DFT-HSE06 predicts that AgSbS2 [Pnma] (+1% biaxial strain in the (010) plane, other dimensions held) has a mean electron mass of 0.37 electron masses.

DFT-r2SCAN gives Al5B2P2As5 [R3m] (+1% biaxial strain in the (0001) plane) a strain normal to the (0001) plane of -0.433 %.